Simulation summary

At the B2GP-PLYP-D3(BJ)//ωB97X-D3(BJ) level, dissociative electron attachment to gas-phase HC3N yielding CHCC⁻ + N (parent molecule: cyanoacetylene) (remark: not checked against measurements; a ground state's spin is unsure) shows a thermochemical onset at 0 K of 6.63 eV.
At the CCSD(T)//ωB97X-D3(BJ) level, the gas-phase DEA reaction BFI2 + e⁻ → BI2 + F⁻ (remark: not checked against measurements) shows a thermochemical onset at 0 K of 3.50 eV.
According to ωB97M-V//ωB97X-D3(BJ), the gas-phase dissociative electron attachment e⁻ + GeMe(NH2)2 → Ge(NH2)2 + CH3⁻ (remark: not checked against measurements) has a thermochemical onset at 0 K of 0.92 eV.
At the B2GP-PLYP-D3(BJ)//ωB97X-D3(BJ) level, the electron-induced heterolytic cleavage RhH(CO) → Rh(CO)⁺ + H⁻ in the gas phase (remark: not checked against measurements) shows a thermochemical onset at 0 K of 10.20 eV.
At the r2SCAN-D4//ωB97X-D3(BJ) level, the reaction TeF3(g) + e⁻ → TeF2⁺(g) + F(g) + 2e⁻ (remark: not checked against measurements) shows a thermochemical onset at 0 K of 12.60 eV.
At the PBE0-D3(BJ)//ωB97X-D3(BJ) level, the gas-phase ion-pair formation e⁻ + Ru(Me-amd)2 → Ru(Me-amd)⁺ + Me-amd⁻ + e⁻ (Me-amd: N,N'-dimethylacetamidinato) (remark: not checked against measurements) shows a thermochemical onset at 0 K of 8.47 eV.
At the r2SCAN-D4//ωB97X-D3(BJ) level, the gas-phase dissociative electron attachment e⁻ + MoMe3 → MoMe2⁻ + CH3 (remark: not checked against measurements; a ground state's spin is unsure) shows a thermochemical onset at 0 K of 2.02 eV.
At the PBE0-D3(BJ)//ωB97X-D3(BJ) level, the gas-phase dissociative ionization e⁻ + InMe2(NSi2H6) → InMe(NSi2H6)⁺ + CH3 + 2 e⁻ (remark: not checked against measurements) shows a thermochemical onset at 0 K of 8.93 eV.
According to B2GP-PLYP-D3(BJ)//ωB97X-D3(BJ), the gas-phase dissociative ionization e⁻ + LiCp → Li + Cp⁺ + 2 e⁻ (remark: not checked against measurements) has a thermochemical onset at 0 K of 11.84 eV.
According to ωB97M-V//ωB97X-D3(BJ), the electron-induced loss of a singly charged hydrogen cation from gas-phase B2(OH)4 leaving neutral HOB(OH)B(O)OH and 2 free electrons (parent molecule: tetrahydroxydiboron) (remark: not checked against measurements) has a thermochemical onset at 0 K of 17.98 eV.
At the PBE0-D3(BJ)//ωB97X-D3(BJ) level, the fragmentation of gaseous Fe(CO)2(NO)2 into Fe(CO)2(NO) and NO⁻ upon electron capture (remark: not checked against measurements) shows a thermochemical onset at 0 K of 1.65 eV.
According to B2GP-PLYP-D3(BJ)//ωB97X-D3(BJ), the electron-induced heterolytic cleavage OsCl4 → OsCl3⁺ + Cl⁻ in the gas phase (remark: not checked against measurements; a ground state's spin is unsure) has a thermochemical onset at 0 K of 7.93 eV.
According to ωB97M-V//ωB97X-D3(BJ), the gas-phase dissociative ionization e⁻ + ZnMe(OCH2CF3) → Zn(OCH2CF3)⁺ (rearranged) + CH3 + 2 e⁻ (remark: not checked against measurements) has a thermochemical onset at 0 K of 11.56 eV.
At the B2GP-PLYP-D3(BJ)//ωB97X-D3(BJ) level, the gas-phase ion-pair formation e⁻ + GaCl2(dmae) → GaCl2⁻ + dmae⁺ (rearranged) + e⁻ (dmae: 2-dimethylaminoethoxo) (remark: not checked against measurements) shows a thermochemical onset at 0 K of 6.71 eV.
At the B2GP-PLYP-D3(BJ)//ωB97X-D3(BJ) level, the gas-phase DEA reaction WClBr2 + e⁻ → WClBr + Br⁻ (remark: not checked against measurements; a ground state's spin is unsure) shows a thermochemical onset at 0 K of 0.69 eV.
At the ωB97M-V//ωB97X-D3(BJ) level, the gas-phase ion-pair formation e⁻ + Rh(hfac)(CO) → Rh(CO)⁺ + hfac⁻ + e⁻ (hfac: hexafluoroacetylacetonato) (remark: not checked against measurements) shows a thermochemical onset at 0 K of 7.26 eV.